First-principles data

We ran B3LYP-D4/C-PCM with 12 explicit outer waters on aqueous [Hf(OH)2(H2O)6]²⁺ (dodecahedral, singlet) and found that its mean bond length ⟨Hf–OH⟩ is 2.063 Å, its average Hf–OH₂ bond length is 2.304 Å, its mean number of H-bonds donated by the solute to the outer waters is 9 and its mean H-bond count with outer waters (solute as acceptor) is 2.5.